DFT results

PBE+U gives Be₂CrO₄ in Pbam, orthorhombic a magnetic moment per atom of 0.00 μB per atom.